{"formula": "tetragonal AuRh2Y2", "sg": "P4/mbm", "case": "(100) face, 10.7 Å slab", "xc": "TM", "density of states within about 0.2 eV of the Fermi energy [states/eV per atom]": 0.583}
{"formula": "AuSb", "sg": "Fm-3m", "case": "(110) surface, 6.0 Å film", "xc": "HSE12s", "density of states within about 0.2 eV of the Fermi energy [states/eV per atom]": 0.484}
{"formula": "rhombohedral Au3Ba4", "sg": "R-3m", "case": "(0001) face, 9.1 Å slab", "xc": "GGA-PBEsol", "density of states within about 0.2 eV of the Fermi energy [states/eV per atom]": 1.060}
{"formula": "tetragonal Al3ZnBa", "sg": "I-4m2", "case": "(100) face, 8.9 Å slab", "xc": "r²SCAN", "density of states within about 0.2 eV of the Fermi energy [states/eV per atom]": 0.483}
{"formula": "MgNi2Al", "sg": "Fm-3m", "case": "(110) surface, 8.3 Å film", "xc": "DFT-LDA", "density of states within about 0.2 eV of the Fermi energy [states/eV per atom]": 0.474}
{"formula": "layered MoLiO2", "sg": "R-3m", "case": "(10-10) face, 8.0 Å slab", "xc": "r²SCAN", "remark": "doubtful: the cells may differ in a second way, such as a distortion that only some of them made, so their differences needn't come from the stated change", "density of states within about 0.2 eV of the Fermi energy [states/eV per atom]": 0.251}
{"formula": "Sc2Ag2C", "sg": "R-3m", "xc": "DFT-LDA", "density of states within about 0.2 eV of the Fermi energy [states/eV per atom]": 0.469}
{"formula": "monoclinic MoW5", "sg": "C2/m", "case": "(100) face, 9.5 Å slab", "xc": "GGA-PBEsol", "remark": "doubtful: this method may have relaxed the cell to another structure than the given one", "density of states within about 0.2 eV of the Fermi energy [states/eV per atom]": 1.019}
{"formula": "orthorhombic CuBa2O3", "sg": "Immm", "case": "(100) face, 3.8 Å slab", "xc": "MS-PBEl", "remark": "doubtful", "density of states within about 0.2 eV of the Fermi energy [states/eV per atom]": 0.302}
{"formula": "rhombohedral Al4Co3", "sg": "R3m", "case": "(11-20) face, 4.1 Å slab", "xc": "HISS", "density of states within about 0.2 eV of the Fermi energy [states/eV per atom]": 0.252, "spin polarization ratio near the Fermi energy [%]": 13.60, "highest spin magnetic moment among all atomic sites [μB]": 2.006}
{"formula": "Ta2MoGe2Si4", "sg": "C2", "case": "(001) surface, 6.6 Å film", "xc": "r²SCAN", "density of states within about 0.2 eV of the Fermi energy [states/eV per atom]": 0.724}
{"formula": "BaPtZnIn", "sg": "R3m", "xc": "HISS+SOC", "density of states within about 0.2 eV of the Fermi energy [states/eV per atom]": 0.358, "mean carrier speed at the Fermi energy [10⁵ m/s]": 6.014}
{"formula": "tetragonal CuAg3", "sg": "P4/mmm", "case": "(110) face, 4.0 Å slab", "xc": "r²SCAN", "remark": "doubtful", "density of states within about 0.2 eV of the Fermi energy [states/eV per atom]": 0.268}
{"formula": "BiCa", "case": "slab cut parallel to the (10-10) plane, ca. 13 Å thick, outermost calcium exchanged for magnesium", "xc": "SG4", "density of states within about 0.2 eV of the Fermi energy [states/eV per atom]": 0.552}
{"formula": "InAg5Sr", "case": "slab cut parallel to the (100) plane, ca. 7 Å thick, outermost silver exchanged for mercury", "xc": "HSE", "remark": "doubtful", "density of states within about 0.2 eV of the Fermi energy [states/eV per atom]": 0.238}
{"formula": "monoclinic WSeTe", "sg": "C2/m", "case": "ultrathin sheet, 1L", "xc": "rVV10", "density of states within about 0.2 eV of the Fermi energy [states/eV per atom]": 0.323}
{"formula": "tetragonal Ag2YLa", "sg": "P4/mmm", "xc": "HSE", "density of states within about 0.2 eV of the Fermi energy [states/eV per atom]": 0.586, "mean carrier speed at the Fermi energy [10⁵ m/s]": 6.013}
{"formula": "hexagonal GaPd2Sc", "sg": "P63/mmc", "xc": "r²SCAN+D3(BJ)", "density of states within about 0.2 eV of the Fermi energy [states/eV per atom]": 0.598}
{"formula": "hexagonal IrRu3", "sg": "P-6m2", "case": "(11-20) face, 5.4 Å slab", "xc": "HSE", "density of states within about 0.2 eV of the Fermi energy [states/eV per atom]": 0.983}
{"formula": "AlZnAu2La", "case": "slab cut parallel to the (100) plane, thickness ≈ 8 Å", "xc": "r²SCAN", "density of states within about 0.2 eV of the Fermi energy [states/eV per atom]": 0.742}
{"formula": "rhombohedral NiBa2P", "sg": "R3m", "xc": "r²SCAN", "density of states within about 0.2 eV of the Fermi energy [states/eV per atom]": 0.633, "mean carrier speed at the Fermi energy [10⁵ m/s]": 3.659}
{"formula": "hexagonal AlCoTi", "sg": "P63/mmc", "case": "(10-10) face, 3.6 Å slab", "xc": "HSE", "density of states within about 0.2 eV of the Fermi energy [states/eV per atom]": 0.642}
{"formula": "orthorhombic NiSbAs", "sg": "Pmn21", "case": "(010) face, 9.8 Å slab", "xc": "WC", "density of states within about 0.2 eV of the Fermi energy [states/eV per atom]": 0.326}
{"formula": "cubic Te", "sg": "Pm-3m", "case": "(111) face, 9.1 Å slab", "xc": "MS2", "remark": "doubtful", "density of states within about 0.2 eV of the Fermi energy [states/eV per atom]": 0.720}
{"formula": "orthorhombic CuSc2Y", "sg": "Cmcm", "case": "(110) face, 4.2 Å slab", "xc": "GGA-PBEsol", "density of states within about 0.2 eV of the Fermi energy [states/eV per atom]": 1.645}
{"formula": "CoNi2Al4", "sg": "C2/m", "case": "(100) surface, 13.1 Å film", "xc": "GGA-PBEsol", "density of states within about 0.2 eV of the Fermi energy [states/eV per atom]": 0.369}
{"formula": "orthorhombic Ag2Au", "sg": "Immm", "case": "(100) face, 7.1 Å slab", "xc": "GGA-PBEsol", "remark": "doubtful", "density of states within about 0.2 eV of the Fermi energy [states/eV per atom]": 0.404}
{"formula": "CoAl", "sg": "P3m1", "xc": "r²SCAN+rVV10", "density of states within about 0.2 eV of the Fermi energy [states/eV per atom]": 0.534, "spin polarization ratio near the Fermi energy [%]": -40.43, "highest spin magnetic moment among all atomic sites [μB]": 1.777}
{"formula": "ZrPtPd2", "sg": "Cmcm", "case": "(001) surface, 4.6 Å film", "xc": "SOGGA", "density of states within about 0.2 eV of the Fermi energy [states/eV per atom]": 0.682}
{"formula": "monoclinic Mo2SiGe3", "sg": "Cm", "case": "(010) face, 6.5 Å slab", "xc": "GGA-PBEsol", "density of states within about 0.2 eV of the Fermi energy [states/eV per atom]": 0.739}
{"formula": "rhombohedral Ni2Co2Fe", "sg": "R3m", "xc": "vdW-DF2", "density of states within about 0.2 eV of the Fermi energy [states/eV per atom]": 1.230, "spin polarization ratio near the Fermi energy [%]": -60.33, "highest spin magnetic moment among all atomic sites [μB]": 2.245}
{"formula": "Pt3V", "case": "slab cut parallel to the (001) plane, approximately 9 Å in thickness, {0001}-oriented with respect to the parent hexagonal axes", "xc": "GGA-PBEsol", "density of states within about 0.2 eV of the Fermi energy [states/eV per atom]": 0.906, "spin polarization ratio near the Fermi energy [%]": 24.46, "highest spin magnetic moment among all atomic sites [μB]": 0.752}